Calculated properties

DFT-LDA run on SrTiO3 (perovskite, 8 f.u. cell, 4 Ba in place of Sr), one quasi-random cell, (001) film at +2% biaxial strain, space group Ama2, pseudocubic axes a ≤ b (remark: not checked against measurements; for one orientation of the dopants; omits the quantum motion that keeps real SrTiO3 non-polar; includes local shifts around the defects) finished: average Ti polar off-centering along a = 0.121 Å, mean Ti polar displacement ⟨ub⟩ = 0.121 Å, mean polar displacement Δ_Ti along c = 0.000 Å
DFT-LDA run on SrTiO3 (perovskite, 8 f.u. cell, 1 Ce in place of Ti), stress-free, space group R3, pseudocubic axes a ≤ b ≤ c (remark: not checked against measurements; omits the quantum motion that keeps real SrTiO3 non-polar; includes local shifts around the defects) finished: average Ti polar off-centering along a = 0.092 Å, mean Ti polar displacement ⟨ub⟩ = 0.092 Å, mean polar displacement Δ_Ti along c = 0.092 Å
GGA-PBEsol run on Ruddlesden-Popper form of Sr5Ti4O13, (001) film at +2% biaxial strain, space group Cmc21, the ideal Ruddlesden-Popper cell's axes a ≤ b (remark: not checked against measurements) finished: average Ti polar off-centering along a = 0.100 Å, mean Ti polar displacement ⟨ub⟩ = 0.100 Å, mean polar displacement Δ_Ti along c = 0.000 Å
GGA-PBEsol run on perovskite-phase BaTiO3 with 1 barium substituted for titanium and 1 oxygen vacancy for every 8 formula units, lowest-energy config. found, stress = 0, SG Cm, pseudocubic a ≤ b ≤ c (remark: not checked against measurements; an anion lies between two sites, so this means little; includes local shifts around the defects) finished: average Ti polar off-centering along a = 0.025 Å, mean Ti polar displacement ⟨ub⟩ = 0.063 Å, mean polar displacement Δ_Ti along c = 0.309 Å
r2SCAN+rVV10 run on rutile TiO2 with 2 Al for Ti and 1 O vacancy in 16 formula units, lowest arrangement found, (101) film at 0% biaxial strain, space group Fmm2, the ideal rutile cell's axes (remark: not checked against measurements; functionals give different space groups; for one orientation of the dopants; undoped rutile TiO2 comes out much too soft; includes local shifts around the defects) finished: average Ti polar off-centering along a = 0.034 Å, mean Ti polar displacement ⟨ub⟩ = 0.034 Å, mean polar displacement Δ_Ti along c = 0.000 Å
GGA-PBEsol run on (100)-oriented TiO2/SnO2 superlattice in the rutile structure, alternating 2 and 2 cation planes, zero stress, space group Pc, ideal rutile axes (remark: not checked against measurements; undoped rutile TiO2 comes out much too soft) finished: average Ti polar off-centering along a = 0.000 Å, mean Ti polar displacement ⟨ub⟩ = 0.011 Å, mean polar displacement Δ_Ti along c = 0.174 Å
GGA-PBEsol run on anatase TiO2:S (1 S_O per 8 f.u.), stress-free, space group P1, the ideal anatase cell's axes a ≤ b (remark: not checked against measurements; functionals give different space groups; includes local shifts around the defects) finished: average Ti polar off-centering along a = 0.075 Å, mean Ti polar displacement ⟨ub⟩ = 0.020 Å, mean polar displacement Δ_Ti along c = 0.001 Å
r2SCAN+rVV10 run on a (001) superlattice of rutile TiO2 and HfO2, 3 and 3 cation planes in turn, stress-free, space group Pm, the ideal rutile cell's axes a ≤ b (remark: not checked against measurements; functionals give different space groups; undoped rutile TiO2 comes out much too soft) finished: average Ti polar off-centering along a = 0.015 Å, mean Ti polar displacement ⟨ub⟩ = 0.092 Å, mean polar displacement Δ_Ti along c = 0.000 Å
DFT-LDA run on rutile-type TiO2 with 1 Al and 1 Sb substituted on the Ti sublattice per 16-formula-unit cell, lowest arrangement found, stress-free, space group Fmm2, the ideal rutile cell's axes a ≤ b (remark: not checked against measurements; undoped rutile TiO2 comes out much too soft; includes local shifts around the defects) finished: average Ti polar off-centering along a = 0.000 Å, mean Ti polar displacement ⟨ub⟩ = 0.000 Å, mean polar displacement Δ_Ti along c = 0.008 Å
r2SCAN+rVV10 run on TiO2 (anatase, 8 f.u.) with Pb on 1 of the Ti sites and 2 H in interstitial positions, energetically preferred among sampled configurations, mechanically free, P2 structure, axes a ≤ b of the anatase parent cell (remark: not checked against measurements; includes local shifts around the defects) finished: average Ti polar off-centering along a = 0.029 Å, mean Ti polar displacement ⟨ub⟩ = 0.029 Å, mean polar displacement Δ_Ti along c = 0.000 Å, P_ion (formal charges) = 3.5 μC/cm2
DFT-LDA run on perovskite-type BaTiO3 co-doped on the O sublattice with 1 N and 1 F per 8 formula units, lowest-energy config. found, stress = 0, SG Cm, pseudocubic a ≤ b ≤ c (remark: not checked against measurements; includes local shifts around the defects) finished: average Ti polar off-centering along a = 0.013 Å, mean Ti polar displacement ⟨ub⟩ = 0.013 Å, mean polar displacement Δ_Ti along c = 0.105 Å
DFT-LDA run on perovskite SrTiO3 with 1 Ba for Sr in 4 formula units, stress-free, space group Pmm2, pseudocubic axes a ≤ b ≤ c (remark: not checked against measurements; a lower form of the perovskite cell exists; its symmetry isn't settled; omits the quantum motion that keeps real SrTiO3 non-polar; includes local shifts around the defects) finished: average Ti polar off-centering along a = 0.000 Å, mean Ti polar displacement ⟨ub⟩ = 0.042 Å, mean polar displacement Δ_Ti along c = 0.042 Å
DFT-LDA run on (La, Ga) co-substituted perovskite SrTiO3 (1 La on Sr sites and 1 Ga on Ti sites per 8 formula units), single stress-free SQS cell, P1, axes apc ≤ bpc ≤ cpc (remark: not checked against measurements; functionals disagree on how polar it is; omits the quantum motion that keeps real SrTiO3 non-polar; includes local shifts around the defects) finished: average Ti polar off-centering along a = 0.002 Å, mean Ti polar displacement ⟨ub⟩ = 0.004 Å, mean polar displacement Δ_Ti along c = 0.004 Å
GGA-PBEsol run on rutile TiO2 with 1 Al for Ti and 1 interstitial H in 8 formula units, lowest arrangement found, (101) film clamped to the lattice of SnO2, space group P1, the ideal rutile cell's axes (remark: not checked against measurements; for one orientation of the dopants; undoped rutile TiO2 comes out much too soft; includes local shifts around the defects) finished: average Ti polar off-centering along a = 0.004 Å, mean Ti polar displacement ⟨ub⟩ = 0.132 Å, mean polar displacement Δ_Ti along c = 0.052 Å
r2SCAN+rVV10 run on anatase TiO2 with 1 Mg for Ti and 1 interstitial Mg in 16 formula units, lowest arrangement found, stress-free, space group Pmm2, the ideal anatase cell's axes a ≤ b (remark: not checked against measurements; includes local shifts around the defects) finished: average Ti polar off-centering along a = 0.000 Å, mean Ti polar displacement ⟨ub⟩ = 0.000 Å, mean polar displacement Δ_Ti along c = 0.004 Å
GGA-PBEsol run on perovskite-phase CaTiO3 with 2 aluminum substituted for titanium and 1 oxygen vacancy for every 8 formula units, minimum-energy configuration among those sampled, fully optimized, P1 symmetry, a ≤ b ≤ c in pseudocubic notation (remark: not checked against measurements; includes local shifts around the defects) finished: average Ti polar off-centering along a = 0.020 Å, mean Ti polar displacement ⟨ub⟩ = 0.007 Å, mean polar displacement Δ_Ti along c = 0.024 Å